Calculated properties

formula; system; theory; remark; result
HCN/Pt(111); -; rev-vdW-DF2; this method missed its lab check; "adsorption energy (negative if bound) -1.12 eV; formation energy (against CH4(g), NH3(g) and H2(g)) 2.09 eV"
N2O adsorbed on fluorinated anatase TiO2(101), with 5.2 terminal F and 5.2 bridging F per nm²; coverage 0.86 per nm², intact; ωB97M-V//r2SCAN+rVV10; not checked against measurements; adsorption energy (negative if bound) -0.23 eV
SiHMe3 adsorbed on amorphous Al2O3 with 7.2 F per nm²; coverage 0.90 per nm², intact; r2SCAN+rVV10; "not checked against measurements; one small patch, and a learned potential made the glass; the surface is metastable, as it has a lower form"; adsorption energy (negative if bound) -0.91 eV
Al(CH3)3 adsorbed on Al-terminated Al3Ta(110) precovered with 3.6 N(CH3)2 per nm²; 1.4 nm² cell; optB88-vdW//rev-vdW-DF2; "the same calculation in rev-vdW-DF2 missed its lab check on clean surfaces; it may split as it lands"; adsorption energy (negative if bound) -0.69 eV
Ti(CH3)Cl3 adsorbed on Si-terminated C54-TiSi2(111) precovered with 8.8 CH3 per nm²; 1.36 nm² cell; rev-vdW-DF2; "this method missed its lab check on clean surfaces; the surface itself rearranges; an adsorbed state may be short-lived; it may split as it lands; may include a further rebuilding of the surface"; adsorption energy (negative if bound) -0.43 eV
SiH3(NiPr2) on W(110) bearing a (2×1) half layer of O at threefold sites; molecular adsorbate, areal density 0.88 nm⁻²; r2SCAN+rVV10; "not checked against measurements; at best metastable, as a reacted form is lower in r2SCAN+rVV10"; adsorption energy (negative if bound) -1.15 eV
Al/Ru-terminated RuAl(110) with adsorbed CH2CNH; -; RPBE//rev-vdW-DF2; the same calculation in rev-vdW-DF2 missed its lab check; "adsorption energy (negative if bound) -1.58 eV; formation energy (against CH4(g), NH3(g) and H2(g)) 2.85 eV"
H2O2* on CO-precovered Ir(111), 7.8 CO nm⁻²; supercell area of 1.03 nm²; rev-vdW-DF2; this method missed its lab check on clean surfaces; adsorption energy (negative if bound) -0.38 eV